formula  symmetry  theory  energy of formation [eV per atom]
Hf3Os4Ga  Im-3m  DFT-r2SCAN  -0.57
Ni7Pd2B8  C2/m  DFT-r2SCAN  -0.21